Within ωB97M-V//r2SCAN+rVV10, PhSH adsorbed on amorphous SiO2 with 4.1 OH per nm² (undissociated, 0.69 molecules/nm²) (remark: the same calculation in r2SCAN+rVV10 missed its lab check; one small patch, and a learned potential made the glass; the surface is metastable, as it has a lower form) is found to have an adsorption energy (negative if bound) of -0.98 eV.